Calculated properties

amorphous InGaZnO4 of low density (4.75 g/cm³), Ga atom (neighbours O at 1.82, 1.82, 1.88 and 1.89 Å; nearest metal Ga at 2.93 Å; 3.99 Å from the defect) at an O vacancy holding one H (charge 0; as H on metal; the missing O was bonded to 1 In, 1 Ga and 1 Zn; nearest metals In at 2.1 Å, Zn at 2.1 Å, Ga at 3.0 Å, Ga at 3.5 Å and Zn at 3.7 Å) / LAK on r²SCAN geometries (remark: not checked against measurements; a learned potential made the glass; the isotropic part lacks core polarization; this form is never the stable one in HSE06) / isotropic ⁶⁹Ga hyperfine coupling: 24.6 MHz / principal ⁶⁹Ga hyperfine value (smallest in size): 23.1 MHz / principal ⁶⁹Ga hyperfine value (middle in size): 23.4 MHz / principal ⁶⁹Ga hyperfine value (largest in size): 27.2 MHz
amorphous Ga-Zn oxide (Ga:Zn = 2:1), Ga atom (neighbours O at 1.81, 1.87 and 1.91 Å; nearest metal Zn at 3.00 Å; 1.74 Å from the defect) with the most spin in its sphere at an O vacancy (charge +1; the missing O was bonded to 2 Ga and 1 Zn; nearest metals Ga at 1.7 Å, Ga at 1.8 Å, Zn at 2.1 Å, Zn at 3.1 Å and Ga at 3.3 Å) / HSE06 on r²SCAN geometries (remark: not checked against measurements; a learned potential made the glass; this method's Ga and In couplings were 30 to 70% too small in two measured radicals; the isotropic part lacks core polarization; this form is never the stable one in HSE06) / isotropic ⁶⁹Ga hyperfine coupling: 1654 MHz / principal ⁶⁹Ga hyperfine value (smallest in size): 1594 MHz / principal ⁶⁹Ga hyperfine value (middle in size): 1595 MHz / principal ⁶⁹Ga hyperfine value (largest in size): 1772 MHz